| Crystal | Space group | System | Theory | Remark | Heat of formation [eV per atom] | experiment |
|---|---|---|---|---|---|---|
| ScGaAl2O6 | R3 | - | DFT (r2SCAN) | doubtful: it includes the strain energy of another functional's geometry | -3.07 | - |
| PdAl2 | Fm-3m, cubic | - | MS2 | doubtful: it includes the strain energy of another functional's geometry | -0.58 | - |
| CoNiB2 | Amm2 | - | DFT (PBE) | doubtful: it includes the strain energy of another functional's geometry | -0.31 | - |
| Sr2HfPbO6 | P4/mmm | - | MACE-MPA-0 (machine-learned potential) | - | -2.64 | - |
| ordered NaTa0.5Nb0.5O3 | P4/m, tetragonal | - | DFT (PBEsol) | - | -2.62 | - |
| SnSi2 | Cm, monoclinic | - | DFT (r2SCAN) | - | 0.15 | - |
| Ge7Si5 | Cm, monoclinic | - | DFT (LDA) | - | 0.03 | - |
| NbSb3O10 | Cm | - | SevenNet-0 (machine-learned potential) | - | -1.56 | - |
| rutile germanium(IV) oxide | - | - | DFT (LDA) | - | -1.99 | formation enthalpy -580 kJ/mol (tetragonal, 298 K) |
| Li9Bi2Sb | Immm, orthorhombic | - | PET-MAD-S 1.6 (machine-learned potential) | - | -0.67 | - |
| A15 trichromium silicide | - | - | DFT (r2SCAN) | - | -0.15 | formation enthalpy -138.1 kJ/mol |
| LaAuAl3 | I4mm, tetragonal | - | MACE-MPA-0 (machine-learned potential) | - | -0.66 | - |
| AuCuSn2 | P-3m1, trigonal | - | optB86b-vdW | doubtful: it includes the strain energy of another functional's geometry | -0.13 | - |
| sodium lithium carbonate | C2/m, monoclinic | - | DFT (r2SCAN) | doubtful: it includes the strain energy of another functional's geometry | -1.87 | - |
| Cd3ZnSe4 | Amm2 | - | DFT (PBEsol) | - | -0.57 | - |
| PtPdSi | I-4m2, tetragonal | - | DFT (r2SCAN) | doubtful: it includes the strain energy of another functional's geometry | -0.72 | - |
| Ba2N2C2S2ICl | Pm | - | DFT (PBEsol) | - | -1.02 | - |
| ZrRuNiSi2 | I-4m2, tetragonal | - | SevenNet-0 (machine-learned potential) | - | -0.81 | - |
| ordered AlTe0.5Se0.5 | P-6m2, hexagonal | - | DFT (LDA) | - | -0.47 | - |
| CdTiCl6 | C2 | - | DFT (LDA) | doubtful: it includes the strain energy of another functional's geometry | -1.55 | - |
| SiGe5P8 | Pm | - | optB86b-vdW | doubtful: it includes the strain energy of another functional's geometry | 0.24 | - |
| ordered AlIn0.5Ga0.5O3 | R3, rhombohedral | - | rVV10 | - | -2.50 | - |
| CaMgSiCO6 | R3 | - | PBE+D4 | doubtful: it includes the strain energy of another functional's geometry | -2.49 | - |
| ordered W0.5Mo0.5Te0.5Se1.5 | - | 2D form | PET-OMAD-S (machine-learned potential) | - | -0.45 | - |